Formula	Space group	Theory	Remark	Formation enthalpy [eV per atom]
Nb₃Mo₅	Amm2	DFT-r2SCAN	-	-0.09
YZrAs₂	R3̄m	DFT-r2SCAN	-	-1.57
InAlS₂	C2/m	DFT-r2SCAN	-	-0.98
Y₂ZnSi₂	Immm	optB88-vdW	-	-0.64
Mg₃Cd₃SeTe₅	P3m1	DFT (LDA)	-	-0.64
Si11C	P3m1	r2SCAN+SOC	-	0.18
WSn	P6/mmm	DFT-HSE06	doubtful: it includes the strain energy of another functional's geometry	0.40
YAgS₂	P3m1	SCAN+rVV10	-	-1.59